When the aqueous equilibrium [Ge(HPO4)(OH)4]²⁻ + H3PO4 ⇌ [Ge(HPO4)(H2PO4)(OH)3(H2O)]²⁻ (ligand, in any protonation state: phosphate) is calculated with ωB97M-V/SMD//B3LYP-D4 with no outer waters (remark: not checked against measurements, and ωB97M-V/SMD's mean absolute error on binding constants is 9.3 log units), the common logarithm of the reaction equilibrium constant at 25 °C is 6.8 and the standard reaction free energy ΔG° at 25 °C is -38.7 kJ mol⁻¹. We ran ωB97M-V/SMD//B3LYP-D4 with 12 explicit outer waters on the ligand substitution [Zr(OH)2(H2O)6]²⁺ + C6H6O3 ⇄ [Zr(C6H5O3)(OH)(H2O)4]²⁺ + 3 H2O in aqueous medium (ligand, in any protonation state: maltolate) (remark: not checked against measurements, and ωB97M-V/SMD's mean absolute error on binding constants is 2.5 log units) and found that its common logarithm of the reaction equilibrium constant at 25 °C is 6.7 and its standard reaction free energy ΔG° at 25 °C is -38.3 kJ mol⁻¹. We ran LC-ωPBE-D3(BJ)/SMD//B3LYP-D4 with no outer waters on the complexation of aqueous Ta(C5H7O2)(OH)4 by C5H8O2 to form TaO(C5H7O2)2(OH) plus 2 H2O (ligand, in any protonation state: acetylacetonate) (remark: not checked against measurements, and ωB97M-V/SMD's mean absolute error on binding constants is 9.3 log units) and found that its common logarithm of the reaction equilibrium constant at 25 °C is 0.0. When the formation of [TeO(H2PO4)2(OH)3]⁻ and H2O from [Te(HPO4)(OH)5]⁻ and H3PO4 in aqueous media (ligand, in any protonation state: phosphate) is calculated with ωB97M-V/C-PCM//B3LYP-D4 with no outer waters (remark: not checked against measurements, and ωB97M-V/SMD's mean absolute error on binding constants is 9.3 log units), the common logarithm of the reaction equilibrium constant at 25 °C is 2.8. When the equilibrium [Ge(C2O4)(OH)3(H2O)]⁻ + C2H2O4 ⇌ [Ge(C2O4)2(OH)(H2O)]⁻ + 2 H2O in aqueous solution (ligand, in any protonation state: oxalate) is calculated with PBE0-D3(BJ)/SMD//B3LYP-D4 with no outer waters (remark: not checked against measurements, and ωB97M-V/SMD's mean absolute error on binding constants is 9.3 log units), the common logarithm of the reaction equilibrium constant at 25 °C is 9.2. We ran LC-ωPBE-D3(BJ)/SMD//B3LYP-D4 with no outer waters on aqueous [As(HPO4)(OH)4]⁻ + H3PO4 ⇌ [As(H2PO4)2(OH)4]⁻ (ligand, in any protonation state: phosphate) (remark: not checked against measurements, and ωB97M-V/SMD's mean absolute error on binding constants is 9.3 log units) and found that its common logarithm of the reaction equilibrium constant at 25 °C is 1.0. When the formation of [WO2(H2PO4)2(OH)(H2O)]⁻ and H2O from [WO2(HPO4)(OH)(H2O)2]⁻ and H3PO4 in aqueous media (ligand, in any protonation state: phosphate) is calculated with PBE0-D3(BJ)/SMD//B3LYP-D4 with no outer waters (remark: not checked against measurements, and ωB97M-V/SMD's mean absolute error on binding constants is 9.3 log units), the common logarithm of the reaction equilibrium constant at 25 °C is 7.3. When the aqueous-phase ligand substitution step [Hf(OH)6]²⁻ + C6H6O ⇄ [Hf(C6H5O)(OH)5]²⁻ + H2O (ligand, in any protonation state: phenolate) is calculated with ωB97M-V/C-PCM//B3LYP-D4 with no outer waters (remark: not checked against measurements, and ωB97M-V/SMD's mean absolute error on binding constants is 9.3 log units), the common logarithm of the reaction equilibrium constant at 25 °C is 3.6. We ran DLPNO-CCSD(T)/CBS//B3LYP-D4 plus ωB97M-V/SMD solvation with no outer waters on the ligand-exchange equilibrium [Ti(C2O4)(OH)2(H2O)2] + C2H2O4 ⇌ [Ti(C2O4)2(H2O)3] + H2O in water (ligand, in any protonation state: oxalate) (remark: not checked against measurements, and ωB97M-V/SMD's mean absolute error on binding constants is 9.3 log units) and found that its common logarithm of the reaction equilibrium constant at 25 °C is 1.0. When the reaction [TeO(OH)2(H2O)] + C2H4O2 ⇌ [Te(C2H3O2)(OH)3(H2O)] in aqueous solution (ligand, in any protonation state: acetate) is calculated with LC-ωPBE-D3(BJ)/SMD//B3LYP-D4 with no outer waters (remark: not checked against measurements, and ωB97M-V/SMD's mean absolute error on binding constants is 9.3 log units), the common logarithm of the reaction equilibrium constant at 25 °C is 0.7.